First-principles data

We ran r2SCAN+rVV10 on the reaction SiHCl2* → SiCl2* + H* (decomposition of an adsorbed fragment; the group's H moves to a surface Ge atom that is two bonds from its site, and its Si atom bonds to a surface Ge atom that is three or more bonds from its site) at the two atoms of one dimer (Ge-SiHCl2 and Ge-H) on otherwise clean 1 ML Ge/Si(001)-(2×1) (in-plane supercell area 2.36 nm²) (remark: a bare dimer is flat rather than buckled in some state) and found that its d_H-Ge (new bond, final state) is 1.53 Å and its d_Si-Ge (new bond, final state) is 2.60 Å.